First-principles data

Calculations on the (375) face of titanium nitride (TiN) (Fm-3m, cubic) (unreconstructed, vicinal to N-ended (111), lowest-energy edge termination in PBEsol at midway chemical potentials, whose least coordinated atom is N with 3 neighbours, with 1 fewer N atom per period than the crystal and its terraces would have) with DFT (PBEsol) (remark: not checked against measurements) yield a work function of 4.79 eV. Measurements on TiN (Fm-3m) find a work function of 3.74 eV (approximate value).